Simulation summary

Crystal & Space group & Case & Method & Remark & Result \\
\hline
trigonal As$_2$CeLi$_2$ & P-3m1 & - & PBEsol & doubtful: it includes the strain energy of another functional's geometry & formation energy from the elements -0.9 eV/atom \\
Li2Zn3Te4 & P-43m & +0.8% biaxial strain in the (111) plane & PBEsol & - & strain energy E$_s$ 0.702 meV per atom; average in-plane stress (σ$_{xx}$ + σ$_{yy}$)/2 (tensile > 0) 0.569 GPa \\